| compound | space group | method | result |
|---|---|---|---|
| La₃CoBi | I4/mcm, #140 | r2SCAN+rVV10 | reflection dip wavelength λ_dip 670 nm; reflectance at the dip minimum 41 % |
| monoclinic Cu₂O(SeO₃) | - | r2SCAN shifted to the HSE06 gap | direct optical absorption onset E_onset at 1 μm⁻¹ 3.58 eV; calculated onset–gap separation (E_onset − E_gap) 0.12 eV; direct optical absorption onset E_onset at 10 μm⁻¹ 3.85 eV; 589 nm absorption coefficient due to k-conserving transitions 0.00 per μm; η_max of an ideal 0.5 μm thick solar cell (direct transitions only) 0.9 % |
| BaMn₆O₁₂ | C2/m, #12 | r2SCAN+U | band gap pressure coefficient 0.0 meV/GPa; calculated slope of E_g versus the natural logarithm of volume 0.00 eV; d ln μ/d ln V of the magnetic moment μ 0.32; modulus of hydrostatic compression 134 GPa |
| C₁₄H₃₀N₂O₁₄ | P1̄, #2 | r2SCAN+rVV10 shifted to the HSE06 gap | direct optical absorption onset E_onset at 1 μm⁻¹ 6.34 eV; calculated onset–gap separation (E_onset − E_gap) 0.11 eV; direct optical absorption onset E_onset at 10 μm⁻¹ 7.34 eV; 589 nm absorption coefficient due to k-conserving transitions 0.00 per μm; η_max of an ideal 0.5 μm thick solar cell (direct transitions only) 0.0 % |